Task: estimate the r2SCAN+rVV10 result for a free-standing rutile (P42/mnm) TiO2(110) slab with 6 cation layers (dopants in the second cation layer: 1 Y for Ti and 1 interstitial H in a bare 2×1 cell of 38 Å²) (remark: this method missed its lab check).
Answer: Y seg. energy vs. mid-slab position (favourable when negative) -0.164 eV per Y